First-principles data

Compound  System  Method  Remark  IAO partial charge on Hf in the ground state [e]
a-HfO2 on a-SiO2  Hf atom (bonded to 6 O at 1.97 to 2.73 Å; 2.1 Å from the defect's centre; 4.8 Å into the amorphous HfO2 from the other interface) at an O vacancy (charge +1; spin moment 1 μB; 5.5 Å into the amorphous HfO2 from the interface) in a stack  HSE06 hybrid DFT  one small model of the interface  1.38
amorphous Hf0.5Zr0.5O2 on amorphous SiO2  Hf atom (bonded to 6 O at 1.99 to 2.15 Å; 3.7 Å from the defect's centre; 3.3 Å into the amorphous Hf0.5Zr0.5O2 from the interface) at interstitial H (charge +1; 4.6 Å into the amorphous Hf0.5Zr0.5O2 from the interface) in a stack  HSE06 hybrid DFT  one small model of the interface  1.52